Simulation summary

With r²SCAN with HSE06 band edges, we obtain for Mg at the Al position in ordered AlSb0.125As0.875 (F-43m) (Wyck. 16e, frac. coords [0.13, 0.13, 0.13]) (remark: further charges may be stable) a N_unpaired (q = 0) of 1 and a N_unpaired (q = -1) of 0.00.
With r²SCAN with HSE06 band edges, we obtain for P at the Si position in MnAlSi (I4mm) (remark: further charges may be stable) a (+1/0) CTL above the VBM of 2.03 eV and a (+1/0) CTL below the CBM of 0.01 eV.
With DFT-r2SCAN, we obtain for a neutral Sn-site vacancy in CaSn (Cmcm) (Sn-rich) an unrelaxed defect formation energy of 1.99 eV.
Calculations on Mg at the In position in Ba3In2P4 (C2/c) with r²SCAN+rVV10 with HSE06 band edges yield a (+1/-1) CTL above the VBM of 0.15 eV and a (+1/-1) CTL below the CBM of 1.67 eV.
With DFT-HSE06, we obtain for a pair made of Ti at the Hf position and an interstitial H atom in ordered Hf0.5Zr0.5O2 (Pc) (ordered alloy structure) a (+2/+1) CTL above the VBM of 0.53 eV, a (+2/+1) CTL below the CBM of 5.05 eV, a (+1/0) CTL above the VBM of 3.35 eV, a (+1/0) CTL below the CBM of 2.24 eV, a (0/-2) CTL above the VBM of 4.25 eV and a (0/-2) CTL below the CBM of 1.33 eV.
With DFT-r2SCAN, we obtain for a dilute Ru solute in D019 WCo3 (P63/mmc) (remark: it replaces Co; with a chemical potential of 0.0 eV for the replaced atom) a heat of solution with respect to the pure elemental solute of 0.10 eV.
With DFT-HSE06, we obtain for F at the O position in Hf3SnO8 (P2) (Wyck. 2e, frac. coords [0.28, 0.21, 0.82]) a (+1/-1) CTL above the VBM of 4.34 eV and a (+1/-1) CTL below the CBM of 1.17 eV.
Calculations on an Ag2CdZn3Ga2S8(001) slab (P1) (AgGaS2 termination above S, from the bulk band edges) with DFT-HSE06 yield an ionization energy of 6.57 eV.